First-principles data

## low-density amorphous InGaZnO4 (5.53 g/cm³), In atom (bonded to 4 O; to 5 O without the defect; 2.80 Å from the defect) at an O vacancy (charge +2; the missing O was bonded to 3 In and 1 Zn; nearest metals In at 2.2 Å, In at 2.4 Å, In at 2.8 Å, In at 3.3 Å and Zn at 3.5 Å)
DFT-r2SCAN results
remark: such values missed their lab check, which had only other elements; a learned potential made the glass; includes a lasting rearrangement of the glass
nuclear quadrupole interaction constant C_Q(¹¹⁵In): -312 MHz
asymmetry ηQ of the quadrupole coupling tensor: 0.57